First-principles data

1. Pd4VHf2As4 (No. 6): r²SCAN average Bader charge of Hf 1.77 e, average Bader charge of V 1.15 e, average Bader charge of Pd -0.45 e, average Bader charge of As -0.72 e
2. orthorhombic langbeinite-type K2Ca2S3O12: r²SCAN average Bader charge of K 0.90 e, average Bader charge of Ca 1.69 e, average Bader charge of S 4.09 e, average Bader charge of O -1.45 e
3. CaZn2Ga (Amm2): r²SCAN average Bader charge of Ca 1.35 e, average Bader charge of Zn -0.40 e, average Bader charge of Ga -0.56 e
4. In(TeO3)F (P21/c): r2SCAN+rVV10 average Bader charge of In 2.05 e, average Bader charge of Te 2.48 e, average Bader charge of O -1.25 e, average Bader charge of F -0.78 e
5. C5H8N2 (No. 14): r2SCAN+rVV10 average Bader charge of C 0.41 e, average Bader charge of H 0.07 e, average Bader charge of N -1.30 e
6. ordered Zr0.5Ti0.5NiSn (No. 6): r²SCAN average Bader charge of Zr 1.55 e, average Bader charge of Ti 1.40 e, average Bader charge of Ni -1.15 e, average Bader charge of Sn -0.33 e
7. C8H24N7Ta (No. 12): r2SCAN+rVV10 average Bader charge of Ta 2.69 e, average Bader charge of C 0.34 e, average Bader charge of N -0.82 e, average Bader charge of H 0.01 e
8. Sc2BaS3 (No. 164): r²SCAN average Bader charge of Ba 1.18 e, average Bader charge of Sc 1.70 e, average Bader charge of S -1.53 e
9. C12H16CoN2O8 (No. 44): r2SCAN+rVV10 average Bader charge of N -1.30 e, average Bader charge of H 0.37 e, average Bader charge of Co 1.47 e, average Bader charge of C 0.45 e, average Bader charge of O -1.28 e
10. Zn4AuMg (No. 63): r²SCAN average Bader charge of Mg 1.57 e, average Bader charge of Au -1.23 e, average Bader charge of Zn -0.09 e
11. Y2AgKF8 (No. 47): r²SCAN average Bader charge of K 0.89 e, average Bader charge of Ag 0.81 e, average Bader charge of Y 2.42 e, average Bader charge of F -0.82 e
12. In2AuHf3 (No. 123): r²SCAN average Bader charge of Hf 1.02 e, average Bader charge of Au -1.45 e, average Bader charge of In -0.81 e